Simulation summary

The reaction O-H* + HfCp2Cl2 → O-Hf(C5H5)2Cl* + HCl (HfCp2Cl2 = dichlorobis(cyclopentadienyl)hafnium) on TiN(111) covered by a complete O layer continuing the N sublattice, with H on one third of the O atoms (0.93 nm² supercell) was studied in RPBE//r2SCAN+rVV10 (remark: r2SCAN+rVV10 missed its lab check on barriers; a lower path may exist), where its activation barrier from the adsorbed state equals 2.32 eV and its transition-state energy referenced to the reactants at infinite separation equals 2.45 eV.

The reaction Si3H8(g) + H* → SiH3* + Si2H6(g) (exchange with a surface group; the molecule's Si atom gives one of its own H atoms to the leaving group, and takes the surface's) at a surface Si atom on hydrogen-covered silicon (001)-2×1 surface with its in-plane lattice parameter changed by −3.0% (2.22 nm² surface cell) was studied in ωB97M-V//r2SCAN+rVV10 with a CCSD(T) cluster correction (remark: not checked against measurements; a higher saddle may lie on the way; a lower path may exist), where its activation energy from the adsorbed state equals 2.09 eV, its apparent barrier referenced to separated reactants equals 1.56 eV, its barrier for the back reaction of the adsorbed products equals 2.23 eV and its energetic span δE, max(Ej − Ei) with state j after state i, desorption included equals 2.09 eV.

Within RPBE//r2SCAN+rVV10, the reaction O-H* + Ta(NMe2)5 → O-Ta(NMe2)4* + HNMe2 (first ligand exchange) on low-cristobalite SiO2(101) with 4.9 single silanol groups per square nanometre (1.63 nm² surface cell) (remark: r2SCAN+rVV10 missed its lab check on barriers; a lower path may exist; the saddle may be that of another motion) is found to have an Ea from an intermediate of 0.60 eV, an apparent barrier referenced to separated reactants of 0.62 eV, a barrier for the back reaction of the adsorbed products of 0.09 eV and an energetic span δE, max(Ej − Ei) with state j after state i, desorption included of 0.98 eV.

Within HSE06-D3(BJ)//r2SCAN+rVV10, the reaction O-H* + APTES → O-Si(OEt)2(C3H8N)* + EtOH (APTES = (3-aminopropyl)triethoxysilane) on amorphous Al2O3 with 7.2 OH/nm² (1.11 nm² supercell) (remark: r2SCAN+rVV10 missed its lab check on barriers; crowded by its periodic images; one patch of a glass that a learned potential made; the slab has a lower form) is found to have an activation barrier from the adsorbed state of 1.30 eV and a transition-state energy referenced to the reactants at infinite separation of -1.05 eV.

Within ωB97M-V//r2SCAN+rVV10 with a CCSD(T) cluster correction, the reaction SiH2Cl2(g) + H* → SiH2Cl* + HCl(g) (exchange with a surface group; the two bonds swap partners) at a surface Ge atom on Ge(001)-2x1:H (2.56 nm² surface cell) (remark: not checked against measurements) is found to have an activation energy from the adsorbed state of 1.97 eV, an apparent barrier referenced to separated reactants of 1.61 eV, a barrier for the back reaction of the adsorbed products of 1.39 eV and an energetic span δE, max(Ej − Ei) with state j after state i, desorption included of 1.97 eV.

The ligand transfer F* + BCl3 → Cl* + BFCl2, which hands Cl to a top Al atom (originally bonded to 6 F; already with 2 Cl in place of as many F) on 6-coordinate surface site on α-AlF3(01-12) (1.92 nm² surface cell) was studied in rev-vdW-DF2//r2SCAN+rVV10 (remark: r2SCAN+rVV10 missed its lab check on barriers; a higher saddle may lie on the way; the barrier may be largely the molecule's release from another site), where its activation energy from the adsorbed state equals 2.56 eV, its energy of the TS referenced to the separated reactants equals 1.72 eV and its ETS − E_products(ads) equals 0.14 eV.

Within RPBE//r2SCAN+rVV10, the reaction N-H* + Ru(EtCp)2 → N-Ru(EtCp)* + EtCpH (first ligand exchange) on β-Si3N4(0001) surface with 6.0 NH2/nm² and 6.0 NH/nm² (1.50 nm² surface cell) (remark: r2SCAN+rVV10 missed its lab check on barriers) is found to have an activation energy from the adsorbed state of 3.61 eV, an apparent barrier referenced to separated reactants of 3.90 eV, a barrier for the back reaction of the adsorbed products of 0.50 eV and an energetic span δE, max(Ej − Ei) with state j after state i, desorption included of 3.90 eV.

The reaction Ru(tmm)(CO)3 → Ru(tmm)(CO)2* + CO (Ru(tmm)(CO)3 = tricarbonyl(trimethylenemethane)ruthenium) on Cu2O(100) model of the Cu native oxide, with 5.6 bridging OH sites per nm² (1.43 nm² supercell) was studied in optB88-vdW//r2SCAN+rVV10 (remark: r2SCAN+rVV10 missed its lab check on barriers; the saddle may be that of another motion), where its activation barrier from the adsorbed state equals 1.41 eV and its transition-state energy referenced to the reactants at infinite separation equals 0.66 eV.

The reaction O-H* + TiCl4 → O-TiCl3* + HCl (first ligand exchange) on hydroxylated anatase TiO2(001), with 4.7 terminal OH per nm² (1.28 nm² cell) was studied in ωB97M-V//r2SCAN+rVV10 (remark: r2SCAN+rVV10 missed its lab check on barriers; a more strongly bound state lies off this path; other bonds change too), where its activation energy from the adsorbed state equals 0.31 eV and its energetic span δE, max(Ej − Ei) with state j after state i, desorption included equals 0.55 eV.

Within RPBE//r2SCAN+rVV10, the ligand transfer F* + SOCl2 → Cl* + SOFCl, which hands Cl to a top Zn atom (originally bonded to 4 F and 1 O) on fluorinated hexagonal wurtzite (P6_3mc) ZnO(10-10) with 11.9 F/nm² (1.34 nm² surface cell) (remark: r2SCAN+rVV10 missed its lab check on barriers; the surface is metastable, as it has a lower form) is found to have an activation energy from the adsorbed state of 0.98 eV, an energy of the TS referenced to the separated reactants of 1.67 eV and an ETS − E_products(ads) of 0.24 eV.

Within rev-vdW-DF2//r2SCAN+rVV10, the reaction RuCp2 → Ru(C5H5)* + C5H5* (RuCp2 = bis(cyclopentadienyl)ruthenium) on pristine Mo(110) (1.12 nm² supercell) (remark: r2SCAN+rVV10 missed its lab check on barriers; a higher saddle may lie on the way; crowded by its periodic images; the adsorbed molecule has a nearly broken bond) is found to have an activation barrier from the adsorbed state of 1.03 eV.

The reaction SiH2Cl2(g) → SiHCl2* + H* (dissociative adsorption; SiHCl2 goes to the Ge atom and H to the Si atom) at the two atoms of one dimer (bare Si and bare Ge) on 2×1 reconstruction of the clean Si(001) surface (2.36 nm² surface cell) was studied in r2SCAN+rVV10 (remark: this method missed its lab check on barriers), where its activation energy from the adsorbed state equals 0.34 eV, its apparent barrier referenced to separated reactants equals -0.17 eV, its reverse barrier equals 1.90 eV and its overall barrier height, largest energy difference between any state and a later, higher one equals 0.34 eV.

Within rev-vdW-DF2//r2SCAN+rVV10, the reaction N-H* + MoO2Br2 → N-MoO2Br* + HBr on AlN(0001) with 3/4 ML NH2 and 1/4 ML NH3 on the top-layer Al atoms (1.00 nm² supercell) (remark: r2SCAN+rVV10 missed its lab check on barriers; includes a surface proton's move; the polar slab has an unscreened field) is found to have an activation barrier from the adsorbed state of 0.53 eV.

The reaction SiH3(g) + H* → SiH4(g) (abstraction by a radical) at a surface Si atom at a step's edge on H-covered 4H-SiC(000-1) with bilayer steps (2.62 nm² cell) was studied in ωB97M-V//r2SCAN+rVV10 with a CCSD(T) cluster correction (remark: r2SCAN+rVV10 missed its lab check on barriers; a barrierless path may exist), where its activation energy from the adsorbed state equals 0.35 eV, its apparent barrier referenced to separated reactants equals 0.14 eV, its barrier for the back reaction of the adsorbed products equals 0.41 eV and its energetic span δE, max(Ej − Ei) with state j after state i, desorption included equals 0.35 eV.

The reaction N (adatom) + Si (top layer) → N (top layer) + Si (adatom) (an adatom's exchange into the top layer) on clean Si(001)-2×1 with +3.0% in-plane biaxial strain (2.51 nm² surface cell) was studied in RPBE//r2SCAN+rVV10 (remark: not checked against measurements; a bare dimer is flat rather than buckled in some state; its electronic state is in doubt; on this stretched face a flat dimer may be lower), where its energy barrier equals 1.11 eV and its ΔE‡_rev (referenced to an intermediate) equals 0.77 eV.

The reaction Cl* + H* → HCl(g) (recombinative desorption) at neighbouring atoms of two dimers in one row (Si-Cl and Si-H) on H-passivated Si0.75Ge0.25(001)-2×1, except at the reaction site (2.41 nm² surface cell) was studied in HSE06-D3(BJ)//r2SCAN+rVV10 with a CCSD(T) cluster correction (remark: r2SCAN+rVV10 missed its lab check on barriers; a lower path may exist; one random arrangement of the alloy; the saddle may be that of another motion), where its energy barrier equals 3.26 eV, its barrier for the back reaction of the adsorbed products equals 0.05 eV and its energetic span δE, max(Ej − Ei) with state j after state i, desorption included equals 3.26 eV.

The reaction PH2C(CH3)3(g) → PHC(CH3)3* + H* (dissociative adsorption; PHC(CH3)3 goes to the In atom and H to the P atom) at the two atoms of one dimer (bare In and bare P) on (2×4) mixed-dimer phase of the bare InP(001) surface (2.77 nm² surface cell) was studied in RPBE//r2SCAN+rVV10 (remark: r2SCAN+rVV10 missed its lab check on barriers), where its activation energy from the adsorbed state equals 0.82 eV, its apparent barrier referenced to separated reactants equals 0.76 eV and its reverse barrier equals 1.04 eV.

The etch step CF3I(g) → CF3 (on 1 O) + I (on 2 Hf) (CF3I breaking its C-I bond) on bare monoclinic HfO2(001) (1.06 nm² cell) was studied in r2SCAN+rVV10 (remark: not checked against measurements; the surface is metastable, as it has a lower form), where its activation energy from the adsorbed state equals 1.61 eV, its energy of the TS referenced to the separated reactants equals 0.82 eV, its reverse barrier equals 3.99 eV and its maximum energy climb along the reaction path, from any state to a later one equals 1.61 eV.

The etch step *OH + *OH → *O + H2O(g) (H2O forming from OH and a neighbouring OH; once the site has reacted with 2 HCl) on pristine NiO(100) surface (1.38 nm² surface cell) was studied in HSE06-D3(BJ)//r2SCAN+rVV10 (remark: not checked against measurements; no Hubbard U; the initial surface may have a lower form), where its reaction barrier equals 1.85 eV and its ETS − E_products(ads) equals 0.56 eV.

Within rev-vdW-DF2 on r2SCAN+rVV10 geometries, the reaction B-N + NH3 → B-NH2 + H-N of one molecule with one B-N bond in amorphous sp² network of BN (breaking one 1.51 Å bond picked so that both TS and product lie low in energy, where the target B has 3 bonds to N and the outgoing N has 3 to B, the breaking one meeting the others at 105° and 135°) (remark: barely checked against measurements; the glass is a bond-switching model; probably about 0.2 eV too low, to judge by coupled cluster on molecules; the highest of 2 saddles; the molecule is no longer intact at the start) is found to have an activation barrier ΔE‡ referenced to the molecule's most stable precursor state at the bond of 0.61 eV.

The reaction SiH3CH3(g) → SiH2CH3* + H* (dissociative adsorption) at the two atoms of one dimer (bare Si and bare Si) on clean Si(001)-(2×1) with a single substitutional As in the top layer, at the nearest equivalent site not directly bonded to the reaction site (2.36 nm² surface cell) was studied in HSE06-D3(BJ)//r2SCAN+rVV10 (remark: r2SCAN+rVV10 missed its lab check on barriers), where its activation energy from the adsorbed state equals 0.26 eV, its apparent barrier referenced to separated reactants equals -0.38 eV and its reverse barrier equals 2.09 eV.

Within rev-vdW-DF2//r2SCAN+rVV10, the reaction SiH2* → SiH* + H* (decomposition of an adsorbed fragment; the group's H moves to a surface Ge atom that is bonded to its site) bridging neighbouring atoms of two dimers in one row (Ge and Sn) on otherwise clean Ge(001)-(2×1) surface (2.56 nm² surface cell) (remark: r2SCAN+rVV10 missed its lab check on barriers; the surface rearranged as it relaxed) is found to have an Ea (relative to the path's starting point) of 0.81 eV.

Within HSE06-D3(BJ)//r2SCAN+rVV10, the reaction OH* + BuPO3H2 → O2P(OH)Bu* + H2O (BuPO3H2 = butylphosphonic acid) on W native oxide, modeled as a-WO3 with 4.1 OH/nm² (1.46 nm² supercell) (remark: r2SCAN+rVV10 missed its lab check on barriers; from a constrained structure, not a true saddle; one patch of a glass that a learned potential made) is found to have an activation barrier from the adsorbed state of 1.02 eV and a transition-state energy referenced to the reactants at infinite separation of -0.60 eV.

The etch step *NH + HCl(g) → Cl (on 1 Ta) + *NH-H (HCl splitting its H-Cl bond; once the site has reacted with 1 HCl) on bare cubic TaN(100), distorted (1.54 nm² surface cell) was studied in r2SCAN+rVV10 (remark: not checked against measurements; a barrierless path may exist; the ideal slab's distortion is peculiar to this cell), where its activation energy from the adsorbed state equals 0.26 eV, its energy of the TS referenced to the separated reactants equals -0.10 eV, its reverse barrier equals 2.36 eV and its maximum energy climb along the reaction path, from any state to a later one equals 0.26 eV.